formula  symmetry  theory  modulus of elasticity in shear [GPa]  elastic modulus [GPa]
Er2SnS5  Imm2  DFT-r2SCAN  25  63
BaCu2O4  C2/m, monoclinic  r2SCAN+U  26  67
ZnBe4Se5  R3m  DFT-r2SCAN  48  120
Cu2AlBTe4  I-4, tetragonal  DFT-r2SCAN  34  87
Na4Cd3V3O12Cl  P-43n  DFT-r2SCAN  10  27
Sc2CoIn  P4/mmm, tetragonal  DFT-r2SCAN  53  131
LaPd3Au9  C2/m, monoclinic  DFT-r2SCAN  31  86
AgAl3  Pm-3m, cubic  DFT-r2SCAN  29  80
MgNiP2O7  P21  r2SCAN+U  42  101
zinc-blende Ge0.5Si0.5  F-43m, cubic  DFT-r2SCAN  64  153
HfW3  Immm  DFT-r2SCAN  90  241
Na4Ag2O  P4/nmm, tetragonal  DFT-r2SCAN  19  50